La3In2Ga3O12 [Ia-3d], (100) surface by r2SCAN (remark: may be polar) → surface energy 1.81 J/m2
Bi$_{6}$O$_{12}$U [R$\bar{3}$], (11$\bar{2}$0) surface by r2SCAN → surface energy 0.26 J/m2
cinnabar-type mercury selenide, (01$\bar{1}$2) surface by r2SCAN+rVV10 → surface energy 0.36 J/m2
SeTe$_{2}$Y$_{3}$ [P$\bar{3}$m1], (01$\bar{1}$2) surface by r2SCAN → surface energy 0.36 J/m2
NbO$_{4}$Ti [I4$_{1}$md], (100) surface by r2SCAN → surface energy 0.65 J/m2
Be$_{2}$HP [I$\bar{4}$2d], (103) surface by r2SCAN (remark: perhaps lowered by a distortion) → surface energy 0.11 J/m2
tetragonal zircon BiVO4 [I41/amd], (101) surface by r2SCAN → surface energy 0.46 J/m2
ScTi(BO3)2 [P-1], (211) surface by r2SCAN → surface energy 0.95 J/m2
CsGe$_{3}$Hf$_{3}$O$_{16}$Rb$_{2}$Ta [Cm], (010) surface by r2SCAN → surface energy 1.18 J/m2
Fe$_{8}$Sn [R$\bar{3}$], (10$\bar{1}$1) surface by r2SCAN → surface energy 2.00 J/m2
CdMgSeTe [R3m], (11$\bar{2}$0) surface by r2SCAN+rVV10 → surface energy 0.43 J/m2
B$_{4}$LuW [Pbam], (010) surface by r2SCAN → surface energy 2.90 J/m2